Simulation summary

Formula  Case  Theory  Remark  Result
H-covered Si(110) with one adatom bound to each topmost Si  etch step Br2(g) → Br (held as an anion, near the surface but with no covalent bond to it) + Br (on the site's own Si and its neighbour Si), with the surface's Si-Si (the named bond) parted (the first reaction of Br2 near the Si-Si chain bond of (*Si)(*SiH)SiBr2; once the site has reacted with 1 HBr), lateral cell size: 1.25 nm²  transition-state theory on HSE06-D3(BJ)//r2SCAN+rVV10 with a ωB97M-V cluster correction  r2SCAN+rVV10 missed its lab check on barriers; another bond may react more easily  decadic logarithm of the barrier-crossing frequency per vacant site in s⁻¹ from the gas at 1 Torr and 25 °C -9.3; decadic logarithm of the barrier-crossing frequency per vacant site in s⁻¹ from the gas at 1 Torr and 250 °C -4.4; decadic logarithm of the barrier-crossing frequency per vacant site in s⁻¹ from the gas at 1 Torr and 600 °C -1.6; log base 10 of the per-second reaction rate constant of the adsorbed species at 25 °C -3.6; log base 10 of the per-second reaction rate constant of the adsorbed species at 250 °C 3.3; log base 10 of the per-second reaction rate constant of the adsorbed species at 600 °C 6.9
hydroxylated α-quartz SiO2(0001) (9.7 geminal silanols/nm²)  etch step (*O)SiF3 + FNO(g) → *ONO + SiF4(g) (FNO breaking the last Si-O back bond; once the site has reacted with 1 HF), lateral cell size: 1.44 nm²  transition-state theory on rev-vdW-DF2//r2SCAN+rVV10  r2SCAN+rVV10 missed its lab check on barriers; a lower path may exist  decadic logarithm of the barrier-crossing frequency per vacant site in s⁻¹ from the gas at 1 Torr and 25 °C -12.1; decadic logarithm of the barrier-crossing frequency per vacant site in s⁻¹ from the gas at 1 Torr and 250 °C -6.7; decadic logarithm of the barrier-crossing frequency per vacant site in s⁻¹ from the gas at 1 Torr and 600 °C -3.7
F-terminated Ge(100)-(2×1) (one F per dimer atom)  etch step (*Ge)2GeF2 + H2O(g) → (*Ge)GeF2(OH) + *GeH (H2O breaking the Ge-Ge back bond; once the site has reacted with 1 F2), lateral cell size: 1.28 nm²  transition-state theory on rev-vdW-DF2//r2SCAN+rVV10  r2SCAN+rVV10 missed its lab check on barriers  decadic logarithm of the barrier-crossing frequency per vacant site in s⁻¹ from the gas at 1 Torr and 25 °C -9.8; decadic logarithm of the barrier-crossing frequency per vacant site in s⁻¹ from the gas at 1 Torr and 250 °C -4.8; decadic logarithm of the barrier-crossing frequency per vacant site in s⁻¹ from the gas at 1 Torr and 600 °C -2.0; log base 10 of the per-second reaction rate constant of the adsorbed species at 25 °C -9.4; log base 10 of the per-second reaction rate constant of the adsorbed species at 250 °C 0.0; log base 10 of the per-second reaction rate constant of the adsorbed species at 600 °C 4.9